Task: estimate the r²SCAN result for an O-on-S substitution (O(S)) in Ag2HgGeS4 (space group I-42m) (site fraction 1/16).
Answer: unit-cell parameter a 5.593 angstrom, c-axis lattice parameter 11.56 angstrom, average distance from the impurity site to the 4 nearest atoms 2.300 angstrom and relative variation of the volume per atom -2.408 %